* CaLaRh₂P₂ (calcium lanthanum rhodium phosphide) in Imm2, No. 44: linear response in PBEsol EPC constant λ 0.99